Simulation summary

ZnPd<sub>5</sub>Al<sub>4</sub> [P4/mmm] by LDA => theoretical electronic band gap 0.00 eV